When MeCp-precovered Rh(111) (1.9 ligands/nm²) with adsorbed NH2NH (periodic surface cell of 1.57 square nanometres) is calculated with rev-vdW-DF2, the d_min(N–Rh), adsorbate N to surface Rh is 2.08 Å, the d(N–H) in the adsorbate is 1.03 Å and the N–N bond distance in the adsorbate is 1.45 Å.